Within LAK, the Al_P^0 defect in ordered In0.75Al0.25P0.25As0.75 [P3m1] (32-atom cell, chemical potentials of the pure elements) (remark: doubtful: it includes the strain energy of another functional's geometry) is found to have a ΔEf of 3.55 eV.
Within LAK, a neutral Sr vacancy in double perovskite Sr2AlTaO6 [Fm-3m] (40-atom cell, from the pure elements) (remark: doubtful: it includes the strain energy of another functional's geometry) is found to have a ΔEf of 9.20 eV.
Within PET-OMat-S (machine-learned potential), the V_Al^0 defect in Al2NbRu4Ti [R-3m] (32-atom cell, chemical potentials of the pure elements) is found to have a ΔEf of 4.83 eV.
The Ga_i^0 defect in ordered In0.25Ga0.75Te0.5Se0.5 [P3m1] (32-atom cell, chemical potentials of the pure elements) was studied in SevenNet-l3i5+D3(BJ) (machine-learned potential), where its ΔEf equals 0.57 eV.
Within r²SCAN, the V_Ga^0 defect (site 1 of 5) in AlAs6Ga5 [Pm] (24-atom cell, chemical potentials of the pure elements) (remark: doubtful) is found to have a ΔEf of 3.63 eV.
Within GGA-PBE, the Cu_i^0 defect in O5Ta2 [Pbam] (28-atom simulation cell, O-rich chemical potentials) (remark: doubtful: it includes the strain energy of another functional's geometry) is found to have a ΔEf of 2.56 eV.
Within PET-OMat-S (machine-learned potential), the V_Al^0 defect in ordered In0.5Al0.5P0.5As0.5 [Pmm2] (32-atom cell, chemical potentials of the pure elements) is found to have a ΔEf of 4.06 eV.
The V_O^0 defect in AuKNa2O2 [Pnnm] (24-atom cell, chemical potentials of the pure elements) was studied in PW91, where its ΔEf equals 3.41 eV.